Relaxed structures from a DFT study of interstitial O near the interface of SiO2 on Si(111)

They can include metastable forms and reference structures, such as a clean host or a free molecule. Learned potentials proposed many of the starting structures, and made any amorphous part.

A periodic cell (H6O86Si182, charge -1, net moment 1 μB), relaxed in HSE06:
274
Lattice="11.5491 0 0 0 13.3358 0 -0.2515 0.7446 30.4363" pbc="T T T"
Si 9.544 3.624 0.551
Si 7.615 0.207 0.656
Si 11.439 0.284 0.704
Si 0.029 6.901 0.729
Si 3.758 6.941 0.746
Si 1.857 10.28 0.733
Si 5.614 10.332 0.707
Si 9.586 10.258 0.674
Si 3.777 0.389 0.797
Si 1.956 3.453 0.751
Si 5.678 3.602 0.827
Si 7.622 6.858 0.852
Si 7.652 2.467 1.399
Si 11.457 2.511 1.445
Si 7.595 9.168 1.368
Si 1.898 5.723 1.484
Si 9.613 5.804 1.484
Si 11.494 9.137 1.488
Si 3.755 9.158 1.535
Si 1.848 12.522 1.451
Si 5.676 12.525 1.51
Si 9.542 12.471 1.481
Si 5.664 5.82 1.583
Si 3.824 2.504 1.757
Si 7.655 2.477 3.785
Si 11.475 2.499 3.819
Si 1.877 5.779 3.847
Si 9.592 5.804 3.838
Si 11.482 9.143 3.838
Si 7.624 9.16 3.763
Si 1.852 12.501 3.819
Si 9.552 12.482 3.834
Si 5.691 5.825 3.912
Si 3.78 9.155 3.875
Si 5.697 12.501 3.862
Si 3.8 2.493 4.043
Si 9.561 1.373 4.613
Si 7.648 4.7 4.599
Si 11.495 4.7 4.65
Si 1.853 8.018 4.615
Si 9.542 8.041 4.597
Si 5.718 8.06 4.637
Si 3.766 11.387 4.639
Si 7.625 11.366 4.608
Si 11.481 11.373 4.611
Si 1.831 1.37 4.653
Si 5.753 1.372 4.669
Si 3.783 4.725 4.725
Si 1.846 1.368 7.003
Si 5.743 1.368 7.008
Si 9.565 1.375 6.973
Si -0.054 4.708 6.997
Si 3.79 4.719 7.049
Si 7.651 4.71 6.958
Si 1.86 8.03 6.969
Si 9.554 8.041 6.966
Si 5.721 8.055 6.99
Si 3.778 11.381 6.995
Si 7.639 11.364 6.968
Si 11.481 11.374 6.967
Si 7.655 0.244 7.768
Si 3.792 0.273 7.77
Si 11.474 0.252 7.775
Si 1.859 3.593 7.787
Si 5.735 3.599 7.761
Si 9.563 3.599 7.758
Si 3.79 6.947 7.78
Si 7.635 6.928 7.772
Si 11.483 6.935 7.766
Si 1.845 10.252 7.753
Si 5.71 10.274 7.775
Si 9.562 10.26 7.767
Si -0.064 0.253 10.124
Si 3.797 0.274 10.128
Si 1.867 3.598 10.13
Si 5.746 3.599 10.102
Si 9.567 3.608 10.107
Si -0.053 6.94 10.125
Si 3.793 6.938 10.125
Si 7.636 6.933 10.135
Si 1.84 10.247 10.105
Si 5.715 10.27 10.13
Si 9.569 10.265 10.131
Si 7.653 13.577 10.114
Si -0.071 2.486 10.882
Si 3.816 2.517 10.884
Si 7.66 2.463 10.876
Si 1.873 5.819 10.911
Si 5.704 5.808 10.911
Si 9.572 5.834 10.903
Si 3.773 9.162 10.883
Si 7.644 9.16 10.918
Si 1.87 12.468 10.871
Si 5.717 12.491 10.915
Si 9.565 12.486 10.931
Si -0.078 9.144 10.959
Si -0.059 2.489 13.223
Si 3.834 2.545 13.231
Si 7.679 2.459 13.219
Si 3.763 9.167 13.22
Si 1.882 12.442 13.212
Si 1.885 5.819 13.27
Si 5.696 5.802 13.269
Si 9.587 5.851 13.257
Si -0.092 9.151 13.339
Si 7.64 9.165 13.278
Si 5.714 12.488 13.273
Si 9.574 12.495 13.288
Si 1.908 1.366 13.832
Si 7.666 4.687 13.928
Si 5.732 1.398 14.008
Si -0.047 4.705 14.02
Si 5.684 8.049 13.951
Si 9.594 1.387 14.092
Si 1.869 8.034 14.051
Si -0.058 11.394 14.076
Si 3.799 11.354 14.073
Si 7.641 11.389 14.078
Si 3.775 4.73 14.178
Si 9.51 8.039 14.168
Si 1.975 1.329 16.115
Si 7.667 4.566 16.236
Si 5.71 1.375 16.349
Si 5.65 7.997 16.26
Si -0.018 4.711 16.367
Si 1.861 8.031 16.402
Si 3.856 11.24 16.429
Si 11.36 11.341 16.409
Si 7.572 11.445 16.434
Si 9.667 1.403 16.479
Si 3.762 4.73 16.622
Si 9.408 7.876 16.566
Si 3.823 13.504 17.012
Si 0.12 13.577 17.023
Si 1.823 3.435 17.128
Si 5.761 3.583 17.142
Si 7.382 6.681 17.119
Si 1.779 10.265 17.09
Si 7.658 13.673 17.114
Si 9.623 3.655 17.207
Si -0.064 6.927 17.162
Si 3.816 7.035 17.323
Si 5.871 9.957 17.541
Si 8.747 9.821 17.696
O 7.271 9.421 18.356
H 3.773 13.615 18.489
O 0.564 13.774 18.617
O 1.536 2.979 18.708
O 6.854 6.358 18.675
O 1.676 10.225 18.725
O 7.471 13.773 18.747
O 6.077 3.788 18.761
O 9.707 3.875 18.851
O 4.079 7.391 18.938
O 4.892 9.888 18.909
O 9.592 10.037 19.106
Si 1.198 1.618 19.519
Si 0.086 6.809 19.491
Si 6.512 5.089 19.632
H 1.115 5.831 19.911
Si 4.406 8.696 19.894
O 10.162 6.256 19.996
O 0.478 8.271 20.117
Si 9.473 4.79 20.175
Si 1.532 9.512 20.151
Si 8.021 13.278 20.16
O 2.53 1.095 20.274
O 7.91 11.681 20.27
O 9.543 13.76 20.341
O 7.882 4.822 20.447
Si 8.857 10.39 20.51
O 3.006 9.051 20.626
O 0.119 1.901 20.686
O 5.281 5.305 20.679
O 5.472 8.495 21.134
O 7.976 9.221 21.186
O 1.029 10.639 21.184
O 7.184 0.613 21.334
Si 10.639 0.892 21.415
O 10.121 4.16 21.498
O 4.74 1.44 21.571
O 9.979 10.754 21.598
Si 3.143 1.484 21.703
O -0.14 12.918 21.948
Si -0.14 11.308 22.045
O 2.674 2.976 22.136
Si 6.637 9.14 22.076
Si 5.163 5.482 22.278
Si 6.031 0.925 22.371
O 10.008 1.781 22.622
O 1.368 6.846 22.6
O 6.233 10.604 22.635
O 6.609 6.066 22.681
Si 10.401 3.347 22.844
O 3.921 6.426 22.753
O 2.64 13.798 22.866
H 0.608 7.299 22.963
O 5.082 4.098 23.111
O 0.384 3.445 23.256
O 5.62 12.994 23.252
O 6.595 2.021 23.399
Si 1.948 3.407 23.521
O 6.986 8.385 23.492
Si 2.534 6.355 23.605
O 0.076 10.881 23.574
Si 6.035 11.589 23.883
Si 6.972 6.867 24.02
O 9.638 4.01 24.09
O 2.403 4.827 24.073
Si 5.971 3.274 24.17
Si 2.252 0.735 24.419
O 8.384 6.325 24.633
O 2.315 2.324 24.663
O 0.74 13.617 24.697
O 7.192 4.06 24.845
O 4.823 11.127 24.835
O 7.334 11.763 24.853
H 9.853 13.084 24.888
O 2.376 7.163 25.013
Si 0.74 10.6 24.995
O 2.318 10.889 25.02
Si 8.62 4.761 25.057
O 5.761 6.569 25.076
O 0.586 9.036 25.311
O 5.011 2.836 25.392
O 3.287 13.29 25.383
Si 3.55 11.713 25.623
Si 11.102 13.065 25.644
Si 1.47 7.942 26.096
O 0.015 11.56 26.073
Si 7.54 11.983 26.445
O 9.103 4.651 26.599
Si 5.714 6.247 26.662
O 7.519 13.547 26.844
O 8.939 11.305 26.899
Si 5.075 3.236 26.952
O 0.34 7.135 26.957
O 10.935 13.97 26.96
O 5.775 4.692 27.078
O 7.026 7.008 27.174
O 2.463 8.588 27.201
O 3.778 11.5 27.214
O 4.356 6.798 27.305
O 6.374 11.262 27.267
O 3.618 3.303 27.614
O 5.902 2.11 27.748
O 8.464 2.43 27.8
O 10.923 3.149 27.809
O 10.625 9.373 27.797
O 1.551 1.765 27.938
Si 9.414 3.716 27.884
Si 7.301 1.352 27.965
Si 3.758 8.095 28.031
O 4.882 9.244 28.007
Si 5.029 10.847 28.011
Si -0.046 1.657 28.053
O 9.466 7.052 28.081
Si 10.903 7.787 28.071
Si 9.303 10.271 28.084
O 8.064 9.234 28.224
Si 7.969 7.625 28.289
Si 2.673 2.622 28.714
O 9.221 4.436 29.328
O 7.334 0.739 29.455
O 11.079 1.081 29.5
O 0 7.611 29.532
O 3.386 7.719 29.543
O 9.456 11.088 29.464
O 5.1 11.338 29.535
O 3.495 1.565 29.634
O 1.976 3.804 29.595
O 7.294 7.239 29.685
H 1.627 10.987 29.678
H 5.269 4.365 29.784

A periodic cell (H6O86Si182, charge -2), relaxed in HSE06:
274
Lattice="11.5491 0 0 0 13.3358 0 -0.2515 0.7446 30.4363" pbc="T T T"
Si 9.547 3.617 0.547
Si 7.619 0.201 0.669
Si 11.44 0.277 0.699
Si 0.026 6.899 0.725
Si 3.753 6.933 0.734
Si 1.852 10.275 0.742
Si 5.596 10.334 0.694
Si 9.579 10.253 0.684
Si 3.78 0.386 0.808
Si 1.957 3.447 0.76
Si 5.679 3.596 0.837
Si 7.617 6.856 0.86
Si 7.656 2.463 1.408
Si 11.457 2.502 1.449
Si 7.583 9.168 1.368
Si 1.895 5.719 1.485
Si 9.612 5.799 1.483
Si 3.752 9.148 1.536
Si 11.49 9.132 1.497
Si 1.849 12.518 1.457
Si 5.678 12.52 1.519
Si 9.547 12.465 1.493
Si 5.659 5.817 1.588
Si 3.824 2.499 1.77
Si 7.662 2.47 3.796
Si 11.482 2.489 3.825
Si 9.598 5.797 3.839
Si 11.488 9.136 3.848
Si 7.625 9.156 3.767
Si 1.858 12.494 3.827
Si 9.563 12.474 3.846
Si 1.883 5.772 3.851
Si 5.694 5.818 3.918
Si 3.786 9.147 3.878
Si 5.706 12.495 3.871
Si 3.805 2.485 4.057
Si 9.569 1.364 4.625
Si 7.654 4.695 4.608
Si 1.861 8.009 4.626
Si 9.546 8.035 4.603
Si 5.724 8.053 4.646
Si 3.775 11.38 4.644
Si 7.635 11.36 4.62
Si 11.492 11.365 4.628
Si 1.836 1.361 4.671
Si 5.759 1.365 4.686
Si 3.789 4.718 4.738
Si 11.501 4.692 4.655
Si 1.855 1.356 7.025
Si 5.753 1.361 7.029
Si 9.577 1.365 6.984
Si -0.042 4.698 7.002
Si 7.662 4.703 6.967
Si 1.876 8.019 6.981
Si 5.735 8.046 7
Si 9.566 8.033 6.976
Si -0.049 11.362 6.985
Si 3.795 11.373 7.001
Si 7.654 11.358 6.981
Si 3.802 4.711 7.064
Si 7.667 0.238 7.788
Si 11.481 0.239 7.8
Si 3.803 0.26 7.796
Si 1.87 3.584 7.801
Si 5.75 3.595 7.782
Si 9.575 3.589 7.766
Si -0.053 6.925 7.776
Si 3.806 6.938 7.798
Si 7.649 6.92 7.787
Si 1.871 10.241 7.768
Si 5.726 10.265 7.784
Si 9.577 10.252 7.781
Si 1.882 3.589 10.145
Si 5.767 3.599 10.127
Si 9.585 3.597 10.114
Si -0.033 6.924 10.136
Si 3.819 6.924 10.144
Si 1.884 10.229 10.122
Si 5.742 10.257 10.137
Si 9.59 10.253 10.145
Si 7.668 13.577 10.137
Si 3.812 0.26 10.159
Si 7.658 6.923 10.152
Si -0.062 13.574 10.155
Si -0.056 2.476 10.901
Si 3.834 2.511 10.898
Si 7.681 2.465 10.91
Si 1.895 5.811 10.93
Si 9.592 5.816 10.918
Si -0.041 9.137 10.948
Si 3.819 9.14 10.921
Si 7.665 9.151 10.935
Si 1.875 12.449 10.893
Si 5.743 12.474 10.934
Si 5.73 5.806 10.95
Si 9.564 12.466 10.97
Si -0.044 2.485 13.242
Si 3.855 2.544 13.241
Si 1.876 12.431 13.235
Si 7.704 2.476 13.259
Si 1.914 5.812 13.29
Si 5.737 5.807 13.314
Si 9.61 5.828 13.268
Si -0.042 9.124 13.315
Si 3.849 9.12 13.268
Si 7.681 9.142 13.294
Si 5.751 12.474 13.292
Si 9.547 12.478 13.338
Si 1.927 1.362 13.835
Si 5.754 1.39 14.004
Si -0.019 4.701 14.048
Si 7.693 4.697 14.014
Si 3.817 11.341 14.019
Si 9.611 1.377 14.12
Si 1.919 8.033 14.066
Si 5.776 8.027 14.091
Si 9.576 8.024 14.136
Si -0.075 11.359 14.069
Si 3.809 4.729 14.199
Si 7.633 11.337 14.175
Si 1.976 1.338 16.116
Si 5.745 1.38 16.335
Si 7.722 4.624 16.333
Si -0.001 4.716 16.395
Si 5.96 7.915 16.429
Si 1.958 7.995 16.413
Si -0.125 11.332 16.426
Si 3.802 11.303 16.358
Si 9.66 1.389 16.504
Si 9.517 7.907 16.505
Si 3.817 4.741 16.637
Si 7.587 11.308 16.582
Si 3.839 13.546 17.001
Si 0.116 13.595 17.033
Si 1.852 3.459 17.125
Si 1.827 10.244 17.064
Si 7.651 13.618 17.123
Si 5.803 3.58 17.176
Si 0.005 6.944 17.176
Si 5.619 10.084 17.248
Si 9.65 3.643 17.273
Si 3.962 7.075 17.311
Si 9.524 10.127 17.272
Si 7.769 6.562 17.635
H 3.788 13.602 18.481
O 0.58 13.786 18.614
O 7.435 0.497 18.745
O 1.577 2.986 18.699
O 8.954 6.238 18.749
O 6.442 6.265 18.69
O 1.754 10.358 18.696
O 5.98 3.662 18.816
O 9.768 3.821 18.895
O 4.038 7.536 18.923
O 5.306 9.868 18.881
O 9.535 9.979 18.931
Si 1.212 1.638 19.513
Si 0.373 6.838 19.496
Si 6.371 4.991 19.698
H 1.617 6.043 19.693
Si 4.557 8.778 19.848
Si 9.402 5.067 19.976
O 0.732 8.344 20.082
Si 1.691 9.641 20.133
O 7.969 11.691 20.119
Si 8.03 13.298 20.125
O 2.545 1.099 20.257
O 10.745 6.107 20.326
O 9.542 13.798 20.304
O 7.781 4.825 20.424
Si 8.909 10.399 20.354
O 3.219 9.338 20.568
O 0.138 1.918 20.674
O 5.126 5.147 20.755
O 5.551 8.485 21.121
O 7.999 9.267 21.055
O 1.137 10.744 21.17
O 7.186 0.524 21.35
Si 10.627 0.938 21.393
O 9.83 4.231 21.433
O 10.07 10.739 21.401
O 4.745 1.428 21.556
Si 3.148 1.491 21.689
O 11.366 12.942 21.935
Si 6.723 9.145 22.035
Si -0.11 11.331 21.98
O 2.681 2.976 22.134
H 0.646 6.291 22.177
Si 5.065 5.435 22.331
Si 6.028 0.902 22.358
O 10.005 1.835 22.584
O 6.293 10.587 22.645
Si 10.306 3.451 22.699
O 6.514 6.053 22.674
O 1.181 6.846 22.75
O 3.828 6.401 22.779
O 2.627 13.798 22.84
O 0.335 3.603 23.013
O 5.018 4.091 23.235
O 5.595 12.979 23.244
O 6.584 2.008 23.379
O 7.121 8.356 23.412
Si 1.845 3.42 23.457
O 0.029 10.861 23.511
Si 2.429 6.322 23.617
Si 6.019 11.578 23.875
Si 6.981 6.853 23.974
O 9.663 3.983 24.096
O 2.328 4.795 24.102
Si 5.965 3.231 24.2
Si 2.182 0.728 24.375
O 2.128 2.318 24.611
O 8.366 6.28 24.607
O 0.686 13.552 24.638
O 4.782 11.128 24.808
O 7.194 4.011 24.865
Si 0.687 10.597 24.941
O 7.299 11.766 24.871
H 9.78 13.128 24.904
Si 8.627 4.724 25.037
O 2.357 7.168 25.009
O 2.265 10.912 24.988
O 5.773 6.646 25.06
O 0.548 9.049 25.312
O 5.037 2.734 25.432
O 3.23 13.308 25.353
Si 3.503 11.729 25.586
Si 11.052 13.057 25.617
O -0.069 11.538 26.019
Si 1.43 7.944 26.07
Si 7.499 11.993 26.459
O 9.099 4.635 26.595
Si 5.7 6.273 26.629
O 0.307 7.137 26.949
O 8.898 11.323 26.926
O 7.465 13.558 26.856
O 10.957 13.957 26.948
Si 5.076 3.233 26.962
O 5.732 4.71 27.021
O 7.013 6.998 27.188
O 2.419 8.58 27.197
O 3.739 11.52 27.182
O 4.344 6.818 27.282
O 6.333 11.267 27.276
O 3.616 3.294 27.621
O 5.925 2.171 27.825
O 8.497 2.401 27.811
O 10.938 3.14 27.809
O 10.597 9.379 27.802
Si 9.426 3.706 27.874
Si 7.301 1.362 27.987
Si -0.042 1.643 28.047
O 1.557 1.746 27.956
Si 3.721 8.097 28.014
O 4.828 9.263 28.008
Si 4.974 10.865 27.999
O 9.45 7.054 28.103
Si 10.885 7.793 28.067
Si 9.276 10.274 28.091
O 8.039 9.234 28.234
Si 7.951 7.624 28.296
Si 2.676 2.613 28.723
O 9.229 4.422 29.325
O 7.346 0.728 29.47
O 11.075 1.067 29.495
O -0.006 7.621 29.529
O 3.373 7.705 29.533
O 9.442 11.084 29.477
O 5.045 11.355 29.53
O 3.503 1.56 29.646
O 1.981 3.795 29.606
O 7.279 7.238 29.696
H 1.622 10.982 29.687
H 5.268 4.358 29.794

A periodic cell (H6O86Si182, charge -2), relaxed in HSE06:
274
Lattice="11.5491 0 0 0 13.3358 0 -0.2515 0.7446 30.4363" pbc="T T T"
Si 9.545 3.623 0.549
Si 7.614 0.206 0.657
Si 11.44 0.284 0.706
Si 0.03 6.901 0.728
Si 3.759 6.941 0.745
Si 1.857 10.28 0.735
Si 5.613 10.332 0.706
Si 9.586 10.258 0.674
Si 3.778 0.389 0.799
Si 1.956 3.453 0.753
Si 5.679 3.602 0.828
Si 7.624 6.858 0.854
Si 7.653 2.467 1.401
Si 11.457 2.511 1.447
Si 7.595 9.169 1.37
Si 1.899 5.723 1.486
Si 9.614 5.803 1.485
Si 11.495 9.137 1.49
Si 3.756 9.157 1.537
Si 1.849 12.522 1.454
Si 5.676 12.525 1.514
Si 9.542 12.471 1.483
Si 5.665 5.821 1.584
Si 3.825 2.504 1.759
Si 7.657 2.476 3.788
Si 11.475 2.5 3.822
Si 1.878 5.779 3.85
Si 9.594 5.804 3.84
Si 11.483 9.144 3.841
Si 7.624 9.161 3.766
Si 1.853 12.501 3.823
Si 9.553 12.482 3.837
Si 5.692 5.826 3.914
Si 3.781 9.156 3.878
Si 5.698 12.501 3.866
Si 3.802 2.493 4.046
Si 9.562 1.373 4.619
Si 7.649 4.7 4.603
Si 1.854 8.018 4.621
Si 9.543 8.042 4.601
Si 5.719 8.061 4.642
Si 3.767 11.387 4.644
Si 7.627 11.367 4.614
Si 11.482 11.374 4.616
Si 1.832 1.371 4.657
Si 5.754 1.371 4.676
Si 3.784 4.726 4.73
Si 11.496 4.7 4.655
Si 1.848 1.369 7.006
Si 5.743 1.367 7.016
Si 9.567 1.374 6.98
Si -0.053 4.71 7.002
Si 7.652 4.71 6.962
Si 1.862 8.031 6.975
Si 9.555 8.042 6.971
Si 5.723 8.056 6.995
Si 3.779 11.382 7.001
Si 7.641 11.365 6.974
Si 11.483 11.375 6.972
Si 3.791 4.72 7.055
Si 7.656 0.244 7.778
Si 3.791 0.273 7.78
Si 11.478 0.253 7.782
Si 1.86 3.593 7.793
Si 5.736 3.599 7.768
Si 9.564 3.6 7.764
Si -0.065 6.937 7.774
Si 3.791 6.948 7.788
Si 7.637 6.928 7.777
Si 1.846 10.253 7.762
Si 5.712 10.275 7.782
Si 9.564 10.261 7.774
Si -0.058 0.25 10.133
Si 3.792 0.271 10.139
Si 1.868 3.599 10.136
Si 5.747 3.599 10.11
Si 9.569 3.608 10.114
Si -0.052 6.945 10.135
Si 3.795 6.94 10.133
Si 7.638 6.934 10.141
Si 1.842 10.248 10.115
Si 5.717 10.272 10.137
Si 9.574 10.267 10.138
Si 7.655 13.575 10.126
Si -0.069 2.484 10.889
Si 3.815 2.516 10.892
Si 7.662 2.464 10.884
Si 1.874 5.82 10.918
Si 5.706 5.808 10.918
Si 9.574 5.835 10.91
Si 3.776 9.164 10.894
Si 7.647 9.162 10.923
Si 1.869 12.462 10.899
Si 5.715 12.492 10.926
Si 9.572 12.487 10.942
Si -0.075 9.149 10.973
Si -0.058 2.485 13.23
Si 3.831 2.543 13.239
Si 7.68 2.459 13.227
Si 3.767 9.176 13.233
Si 1.875 12.426 13.244
Si 1.886 5.825 13.277
Si 5.698 5.809 13.277
Si 9.588 5.857 13.264
Si 7.644 9.173 13.282
Si 5.71 12.484 13.282
Si 9.592 12.486 13.299
Si -0.088 9.169 13.355
Si 1.908 1.358 13.838
Si 7.668 4.69 13.932
Si 5.732 1.397 14.01
Si -0.046 4.705 14.02
Si 5.69 8.055 13.959
Si 9.594 1.381 14.096
Si 1.871 8.04 14.055
Si 3.8 11.356 14.111
Si 7.647 11.399 14.073
Si 3.776 4.731 14.18
Si 9.516 8.047 14.174
Si -0.06 11.394 14.154
Si 1.961 1.296 16.121
Si 7.672 4.575 16.24
Si 5.675 8.024 16.27
Si 5.704 1.373 16.352
Si -0.013 4.714 16.367
Si 1.867 8.077 16.404
Si 7.539 11.433 16.42
Si 9.678 1.385 16.483
Si 3.876 11.189 16.471
Si 11.216 11.249 16.489
Si 3.756 4.738 16.623
Si 9.414 7.908 16.574
Si 0.112 13.506 17.011
Si 3.821 13.476 16.994
Si 1.821 3.415 17.115
Si 5.759 3.588 17.129
Si 7.399 6.698 17.114
Si -0.055 6.941 17.137
Si 1.744 10.338 17.056
Si 7.656 13.661 17.088
Si 9.627 3.644 17.193
Si 3.821 7.059 17.306
Si 5.876 10.013 17.516
Si 8.795 9.9 17.653
O 7.307 9.489 18.336
H 3.775 13.627 18.47
O 0.557 13.753 18.611
O 1.533 2.966 18.701
O 6.861 6.369 18.673
O 1.668 10.243 18.708
O 7.468 13.753 18.729
O 6.078 3.795 18.752
O 9.709 3.867 18.843
O 4.081 7.402 18.928
O 4.936 9.897 18.93
O 9.607 10.072 19.105
Si 1.191 1.6 19.5
Si 0.095 6.811 19.462
Si 6.519 5.095 19.617
H 1.12 5.829 19.886
Si 4.414 8.707 19.88
O 10.174 6.253 19.983
O 0.491 8.267 20.104
Si 1.534 9.521 20.122
Si 8.012 13.276 20.145
Si 9.478 4.791 20.158
O 2.523 1.086 20.27
O 7.895 11.686 20.307
O 9.535 13.759 20.33
O 7.887 4.825 20.438
Si 8.845 10.388 20.495
O 3.009 9.066 20.609
O 0.12 1.89 20.679
O 5.288 5.304 20.674
O 5.46 8.478 21.145
O 7.969 9.213 21.175
O 1.019 10.627 21.178
O 7.179 0.642 21.31
Si 10.635 0.883 21.399
O 10.12 4.16 21.489
O 4.731 1.445 21.575
O 9.962 10.736 21.606
Si 3.133 1.482 21.694
O -0.154 12.907 21.942
Si -0.154 11.294 22.028
O 2.664 2.974 22.132
Si 6.633 9.128 22.064
Si 5.167 5.478 22.269
Si 6.03 0.928 22.356
O 10.007 1.775 22.611
O 1.372 6.836 22.591
O 6.228 10.588 22.639
O 6.614 6.05 22.686
Si 10.396 3.341 22.828
O 3.928 6.42 22.757
H 0.633 7.341 22.924
O 2.635 13.797 22.864
O 5.078 4.093 23.106
O 5.63 12.989 23.232
O 0.375 3.445 23.26
O 6.589 2.014 23.402
Si 1.94 3.407 23.514
O 6.992 8.377 23.486
Si 2.536 6.352 23.597
O 0.075 10.88 23.566
Si 6.036 11.586 23.871
Si 6.975 6.862 24.015
O 9.626 3.996 24.08
O 2.398 4.825 24.069
Si 5.965 3.269 24.164
Si 2.247 0.737 24.413
O 8.384 6.317 24.635
O 2.308 2.326 24.66
O 0.735 13.619 24.695
O 7.184 4.053 24.849
O 4.824 11.139 24.834
O 7.333 11.762 24.85
H 9.847 13.085 24.891
Si 8.616 4.75 25.049
O 2.376 7.162 25.007
Si 0.739 10.601 24.983
O 2.318 10.888 25.02
O 5.764 6.571 25.077
O 0.586 9.037 25.307
O 5.004 2.836 25.39
O 3.279 13.293 25.383
Si 3.547 11.718 25.618
Si 11.099 13.062 25.64
Si 1.471 7.941 26.088
O 0.013 11.557 26.066
Si 7.537 11.981 26.44
O 9.103 4.64 26.593
Si 5.716 6.246 26.66
O 7.518 13.545 26.843
Si 5.073 3.235 26.948
O 8.937 11.303 26.898
O 0.341 7.136 26.954
O 10.937 13.963 26.962
O 5.771 4.691 27.079
O 7.027 7.003 27.178
O 2.463 8.585 27.197
O 3.777 11.504 27.211
O 4.359 6.798 27.305
O 6.374 11.261 27.267
O 3.618 3.3 27.614
O 5.902 2.109 27.744
O 8.465 2.425 27.805
O 10.924 3.143 27.808
O 10.624 9.373 27.796
O 1.551 1.761 27.941
Si 9.415 3.712 27.881
Si 7.299 1.349 27.964
Si 3.757 8.094 28.028
O 4.879 9.245 28.005
Si 5.026 10.849 28.008
Si -0.046 1.651 28.053
O 9.468 7.051 28.079
Si 10.905 7.787 28.068
Si 9.302 10.27 28.082
O 8.065 9.231 28.222
Si 7.971 7.623 28.289
Si 2.674 2.62 28.716
O 9.223 4.434 29.324
O 7.328 0.736 29.454
O 11.078 1.079 29.5
O 0.002 7.611 29.53
O 3.386 7.721 29.541
O 9.455 11.087 29.463
O 5.098 11.338 29.533
O 3.497 1.563 29.635
O 1.977 3.803 29.596
O 7.299 7.238 29.687
H 1.629 10.988 29.68
H 5.27 4.364 29.784
